Computed values

| Compound | System | Method | Remark | Average length of the stretching bonds [angstrom] |
|---|---|---|---|---|
| Q³ α-cristobalite SiO2(101) surface (4.9 SiOH nm⁻²) | band of the antisymmetric O-C stretch of CH bonded to two O (mixed with the bend of CH bonded to two O; one mode per cell) at the reacting site after the step O-Ru(C5H5)* + HCOOH → O-Ru(O2CH)* + CpH (earlier: RuCp2 binds at O-H and loses Cp as CpH), 1.6 nm² supercell | rev-vdW-DF2 | the product may have lower forms | 1.276 |